At the HSE06 on r2SCAN geometries level, an O atom (bonded to 1 In, 1 Ga and 1 Zn; 3.34 Å from the defect) at an O vacancy holding two H (charge 0; as two H on metals; the missing O was bonded to 3 In and 1 Zn; nearest metals Zn at 1.9 Å, In at 2.2 Å, In at 2.2 Å, In at 2.3 Å and Zn at 3.0 Å) in amorphous InGaZnO4 (remark: such values missed their lab check; a learned potential made the glass) shows a nuclear quadrupole coupling constant C_Q of ¹⁷O of 5.07 MHz.
At the LAK on r2SCAN geometries level, an O atom (bonded to 4 In at 2.21 to 2.23 Å) in amorphous In-Ga-Zn oxide (In:Ga:Zn = 10:1:1) (defect-free, quenched sample 4) (remark: such values missed their lab check; a learned potential made the glass) shows a nuclear quadrupole coupling constant C_Q of ¹⁷O of 2.45 MHz.
At the HSE06 on r2SCAN geometries level, an O atom (bonded to 3 In and 1 Ga at 1.98 to 2.17 Å) in a-InGaZnO (In:Ga:Zn = 3:1:2) (no defects, quench #4) (remark: such values missed their lab check; a learned potential made the glass) shows a nuclear quadrupole coupling constant C_Q of ¹⁷O of 1.96 MHz.
At the LAK on r2SCAN geometries level, an O atom (of a hydroxyl; neighbours Zn at 2.06 Å (which has 5 O), In at 2.12 Å (6 O); H at 0.971 Å; 0.97 Å from the defect) at interstitial H (charge -1; as a hydroxyl; nearest metals In at 2.4 Å, Zn at 2.5 Å, In at 2.6 Å, Zn at 2.6 Å and Ga at 3.5 Å) in a-InGaZnO (In:Ga:Zn = 1:1:4) (remark: such values missed their lab check; a learned potential made the glass; it may ionize in a larger cell; metals trap two of the electrons, and in HSE06 such forms are almost never as stable as charge +1) shows a nuclear quadrupole coupling constant C_Q of ¹⁷O of -6.41 MHz and an electric field gradient asymmetry parameter of 0.54.
At the HSE06 on r2SCAN geometries level, an O atom (bonded to 3 In; 2.85 Å from the defect) at an O vacancy holding two H (charge +2; as one H on metal and a hydroxyl; the missing O was bonded to 1 In and 2 Ga; nearest metals Ga at 1.7 Å, Ga at 2.2 Å, In at 2.4 Å, In at 3.2 Å and Ga at 3.4 Å) in amorphous In-Ga oxide (In:Ga = 3:1) (remark: such values missed their lab check; a learned potential made the glass; includes a lasting rearrangement of the glass) shows a nuclear quadrupole coupling constant C_Q of ¹⁷O of 5.69 MHz.
At the r²SCAN level, an O atom (bonded to 2 In and 2 Zn at 1.93 to 2.37 Å) in a-InGaZnO (In:Ga:Zn = 4:1:1) (no defects, quench #1) (remark: such values missed their lab check; a learned potential made the glass) shows a nuclear quadrupole coupling constant C_Q of ¹⁷O of -1.54 MHz and an electric field gradient asymmetry parameter of 0.46.
According to r²SCAN, an O atom (bonded to 2 In and 1 Ga; to 3 In and 1 Ga without the defect; 3.41 Å from the defect) at interstitial H (charge -1; as a hydroxyl; nearest metals Zn at 2.4 Å, In at 2.6 Å, In at 2.6 Å, In at 3.0 Å and In at 3.0 Å) in a-InGaZnO (In:Ga:Zn = 4:2:3) (remark: such values missed their lab check; a learned potential made the glass; it may ionize in a larger cell; metals trap two of the electrons, and in HSE06 such forms are almost never as stable as charge +1; includes a lasting rearrangement of the glass) has a nuclear quadrupole coupling constant C_Q of ¹⁷O of 2.69 MHz and an electric field gradient asymmetry parameter of 0.74.
According to HSE06 on r2SCAN geometries, an O atom (bonded to 2 Ga and 1 Zn; to 2 Ga and 2 Zn without the defect; 2.49 Å from the defect) at interstitial H (charge +1; as a hydroxyl; nearest metals Zn at 2.2 Å, Zn at 2.4 Å, Zn at 2.5 Å, Ga at 2.7 Å and Zn at 2.9 Å) in gallium zinc oxide (amorphous, 2 Ga per 1 Zn) (remark: such values missed their lab check; a learned potential made the glass) has a nuclear quadrupole coupling constant C_Q of ¹⁷O of -4.02 MHz.
At the LAK on r2SCAN geometries level, an O atom (bonded to 4 In at 2.09 to 2.21 Å) in indium zinc oxide (amorphous, 5 In per 1 Zn) (no defects, quench #2) (remark: such values missed their lab check; a learned potential made the glass) shows a nuclear quadrupole coupling constant C_Q of ¹⁷O of 2.20 MHz.
According to r²SCAN, an O atom (bonded to 2 In and 3 Zn; 3.75 Å from the defect) at interstitial H (charge -1; as a hydroxyl; nearest metals Zn at 2.1 Å, In at 2.4 Å, Zn at 2.5 Å, Zn at 2.6 Å and Zn at 2.9 Å) in a-InGaZnO (In:Ga:Zn = 5:1:6) (remark: such values missed their lab check; a learned potential made the glass; the structure isn't a minimum in HSE06; it may ionize in a larger cell; metals trap two of the electrons, and in HSE06 such forms are almost never as stable as charge +1; includes a lasting rearrangement of the glass) has a nuclear quadrupole coupling constant C_Q of ¹⁷O of -1.14 MHz and an electric field gradient asymmetry parameter of 0.26.
At the r²SCAN level, an O atom (bonded to 2 In and 1 Ga; 3.39 Å from the defect) at interstitial H (charge -1; as a hydroxyl; nearest metals In at 2.7 Å, In at 2.7 Å, In at 2.9 Å, In at 3.0 Å and Ga at 3.0 Å) in a-InGaZnO (In:Ga:Zn = 3:1:1) (remark: such values missed their lab check; a learned potential made the glass; metals trap two of the electrons, and in HSE06 such forms are almost never as stable as charge +1) shows a nuclear quadrupole coupling constant C_Q of ¹⁷O of 4.23 MHz and an electric field gradient asymmetry parameter of 0.56.
According to HSE06 on r2SCAN geometries, an O atom (bonded to 4 In at 2.07 to 2.36 Å) in indium gallium oxide (amorphous, 1 In per 1 Ga) (no defects, quench #4) (remark: such values missed their lab check; a learned potential made the glass) has a nuclear quadrupole coupling constant C_Q of ¹⁷O of -3.47 MHz.
At the LAK on r2SCAN geometries level, an O atom (bonded to 3 In and 1 Zn; 3.17 Å from the defect) at an O vacancy holding one H (charge -1; as H on metal; the missing O was bonded to 3 In and 1 Ga; nearest metals Ga at 2.3 Å, In at 2.3 Å, In at 2.4 Å, In at 2.5 Å and Zn at 3.1 Å) in a-InGaZnO (In:Ga:Zn = 1:2:1) (remark: such values missed their lab check; a learned potential made the glass; it may ionize in a larger cell; metals trap two of the electrons, and in HSE06 such forms are almost never as stable as charge +1; includes a lasting rearrangement of the glass; the sign means little, as η is near 1) shows a nuclear quadrupole coupling constant C_Q of ¹⁷O of -2.08 MHz.
At the HSE06 on r2SCAN geometries level, an O atom (bonded to 2 In and 2 Zn; 3.92 Å from the defect) at interstitial H (charge +1; as a hydroxyl; nearest metals Ga at 2.4 Å, In at 2.4 Å, In at 2.7 Å, Zn at 2.8 Å and Zn at 3.0 Å) in a-InGaZnO (In:Ga:Zn = 2:1:2) (remark: such values missed their lab check; a learned potential made the glass) shows a nuclear quadrupole coupling constant C_Q of ¹⁷O of -3.90 MHz.
According to HSE06 on r2SCAN geometries, an O atom (bonded to 1 In, 1 Ga and 2 Zn; 3.68 Å from the defect) at interstitial H (charge +1; as a hydroxyl; nearest metals Zn at 2.5 Å, In at 2.7 Å, Zn at 2.8 Å, Ga at 3.0 Å and Zn at 3.0 Å) in a-InGaZnO (In:Ga:Zn = 1:3:2) (remark: such values missed their lab check; a learned potential made the glass) has a nuclear quadrupole coupling constant C_Q of ¹⁷O of 2.50 MHz.
At the r²SCAN level, an O atom (bonded to 1 In, 1 Ga and 2 Zn; 3.14 Å from the defect) at interstitial H (charge -1; as H on metal; nearest metals Zn at 1.6 Å, Ga at 2.6 Å, Ga at 2.7 Å, Ga at 3.1 Å and Ga at 3.1 Å) in a-InGaZnO (In:Ga:Zn = 2:3:1) (remark: such values missed their lab check; a learned potential made the glass; usually not the lowest form at this charge) shows a nuclear quadrupole coupling constant C_Q of ¹⁷O of 2.71 MHz and an electric field gradient asymmetry parameter of 0.73.